Within PBEsol+D3(BJ), neutral antisite germanium on the silicon sublattice (site 1 of 2) in GeSi5N8 [I-4, No. 82] (relative to the pure elements, supercell of 28 atoms) (remark: doubtful: it includes the strain energy of another functional's geometry) is found to have a formation energy E_f of 2.67 eV.
Within PET-OMAD-S (machine-learned potential), neutral antisite tellurium on the selenium sublattice (site 2 of 2) in Cd4SSe2Te [Pm, No. 6] (-1% biaxial strain in the (001) plane of the ordered structure, 32-atom supercell, referenced to the pure elements) is found to have a formation energy E_f of 0.52 eV.
A neutral vacancy on the nitrogen sublattice (next to 3 Ga and 1 In) in GaInN2 [R3m, No. 160] (relative to the pure elements, supercell of 28 atoms) was studied in SevenNet-l3i5 (machine-learned potential), where its formation energy E_f equals 2.77 eV.
Within DFT-LDA, a neutral hydrogen interstitial defect in Si4CGe3 [Amm2, No. 38] (relative to the pure elements, supercell of 32 atoms) (remark: doubtful: it includes the strain energy of another functional's geometry) is found to have a formation energy E_f of -1.50 eV.
Neutral antisite tellurium on the selenium sublattice (site 1 of 2) in a sheet of Ga6Se3Te2S (relative to the pure elements, supercell of 36 atoms) was studied in DFT (PBEsol), where its formation energy E_f equals 0.51 eV.
Within AM05, neutral antisite zirconium on the tantalum sublattice (site 2 of 2) in Ta2ZrHfS8 [P2/m, No. 10] (relative to the pure elements, supercell of 24 atoms) (remark: doubtful: it includes the strain energy of another functional's geometry) is found to have a formation energy E_f of -1.44 eV.
The neutral vacancy in Ru [Fm-3m, No. 225] (relative to the pure elements, supercell of 27 atoms) was studied in GFN1-xTB (tight binding), where its formation energy E_f equals 0.67 eV.
Within MS2, a neutral H interstitial in SnGeO4 [P-3m1] (24-atom cell, from the pure elements) (remark: doubtful: it includes the strain energy of another functional's geometry) is found to have a formation energy E_f of 0.00 eV.
A neutral vacancy on the tellurium sublattice (next to 1 Cd and 3 Mg) in CdMgTe2 [R3m, No. 160] (relative to the pure elements, supercell of 28 atoms) was studied in PW91 (remark: doubtful: it includes the strain energy of another functional's geometry), where its formation energy E_f equals 2.67 eV.
A neutral vacancy on the zinc sublattice in ZnMgO2 [R-3m, No. 166] (relative to the pure elements, supercell of 32 atoms) was studied in SevenNet-l3i5 (machine-learned potential), where its formation energy E_f equals 4.09 eV.
A neutral vacancy on the antimony sublattice in a sheet of AsSbSTe2 (+1.6% equibiaxial in-plane strain on a 35-atom cell, with the pure elements as reservoirs) was studied in PET-OMat-S (machine-learned potential), where its formation energy E_f equals 0.98 eV.
Within PET-OMat-S (machine-learned potential), a neutral Ga-on-In antisite (site 2 of 2) in InGaAlP3 [P3m1] (36-atom cell, from the pure elements) is found to have a formation energy E_f of -0.55 eV.